TiVO₃ (R3c) was studied in PBEsol (remark: not the ground state; doubtful: the moment doesn't fit the electron count, so bands are partly filled on this k-mesh), where its largest spin moment on one atom equals 1.266 μB.

The (010) surface of monoclinic zirconia (thickness t = 5.2 Å) was studied in LDA, where its ionization potential equals 3.97 eV.

A neutral Ir vacancy defect (Vac_{Ir}) in IrCoCu₂Al₄ (Cmm2) (32-atom cell, μ_i = μ_i(pure element)) was studied in PBE (remark: doubtful: it includes the strain energy of another functional's geometry), where its formation energy equals 3.07 eV.

Within LDA, a slab model of the (0001) surface of lead (Pb) (approximately 15 Å thick, with Ge on the outermost Pb sites) is found to have a density of states within about 0.2 eV of the Fermi level of 0.549 states/eV per atom.